Computed values

r2SCAN meta-GGA predicts that a •N≡Ga3 dangling bond with an added H, near the interface of Si3N4 on polar-face GaN (1.1 Å into the GaN from interface 2, the N face, (000-1), of GaN against Si3N4) (remark: one site in one model; a lower structure may be missing; not checked against measurements) has a binding energy (positive if bound) relative to a free H atom (charge 0 before and after) of 4.83 eV, a binding energy (positive if bound) relative to a free H atom (Fermi level at the VBM of GaN) of 4.83 eV, a binding energy (positive if bound) relative to a free H atom (Fermi level at mid-gap of GaN) of 4.51 eV and a binding energy (positive if bound) relative to a free H atom (Fermi level at the CBM of GaN) of 3.33 eV.
HSE06 hybrid DFT predicts that oxygen vacancy with incorporated hydrogen near the interface between amorphous La2O3 and the amorphous SiO2 beneath it (1.8 Å into the amorphous La2O3 from interface 1) (remark: one site in one model; the defect moves or rebonds away from this site; a lower structure may be missing; the passivant doesn't stay bonded at the defect; includes a wider rearrangement of the stack; an unsure charge correction; not checked against measurements) has a binding energy (positive if bound) relative to a free H atom (Fermi level at the VBM of amorphous La2O3) of 5.37 eV and a binding energy (positive if bound) relative to a free H atom (Fermi level at mid-gap of amorphous La2O3) of 3.01 eV.
HISS gives Si on Ga's site with added H near the interface of Al2O3 on GaN(0001) (6.1 Å into the GaN from interface 1, the Ga face, (0001), of GaN against Al2O3) (remark: one site in one model; the passivant doesn't stay bonded at the defect; not checked against measurements) a binding energy (positive if bound) relative to a free H atom (charge +1 before and after) of -0.76 eV, a binding energy (positive if bound) relative to a free H atom (Fermi level at the VBM of GaN) of 3.12 eV and a binding energy (positive if bound) relative to a free H atom (Fermi level at mid-gap of GaN) of 1.09 eV.
r2SCAN meta-GGA gives N_C with additional H in the near-interface region of SiO2/4H-SiC(11-20) (2.4 Å into the 4H-SiC from interface 1) (remark: one site in one model; involves a charge that breaks a bond of the interface's own; the passivant doesn't stay bonded at the defect; not checked against measurements) a binding energy (positive if bound) relative to a free H atom (charge 0 before and after) of 3.04 eV, a binding energy (positive if bound) relative to a free H atom (Fermi level at mid-gap of 4H-SiC) of 3.04 eV and a binding energy (positive if bound) relative to a free H atom (Fermi level at the CBM of 4H-SiC) of 2.05 eV.
r2SCAN meta-GGA gives Sn on Ga's site with added H near the interface of amorphous Al2O3 on β-Ga2O3(-201) (0.5 Å into the β-Ga2O3 from interface 1) (remark: one site in one model; not checked against measurements) a binding energy (positive if bound) relative to a free H atom (charge +1 before and after) of 1.13 eV, a binding energy (positive if bound) relative to a free H atom (Fermi level at the VBM of β-Ga2O3) of 4.40 eV and a binding energy (positive if bound) relative to a free H atom (Fermi level at mid-gap of β-Ga2O3) of 2.89 eV.
HISS predicts that C-for-O substitution with extra H near the interface of a-SiO2 capping a-InGaZnO4 (model 2) (3.4 Å into the amorphous InGaZnO4 from interface 2) (remark: one site in one model; the defect moves or rebonds away from this site; an unsure charge correction; its depth differs with its charge; the passivant doesn't stay bonded at the defect; includes a wider rearrangement of the stack; not checked against measurements) has a binding energy (positive if bound) relative to a free H atom (charge +5 before and after) of 3.70 eV.
HISS gives C_O-H complex near the a-Al2O3/a-InGaZnO4 interface (0.1 Å into the amorphous InGaZnO4 from interface 2) (remark: one site in one model; includes a wider rearrangement of the stack; an unsure charge correction; its depth differs with its charge; not checked against measurements) a binding energy (positive if bound) relative to a free H atom (charge +4 before and after) of 1.76 eV and a binding energy (positive if bound) relative to a free H atom (charge +2 before and after) of 2.25 eV.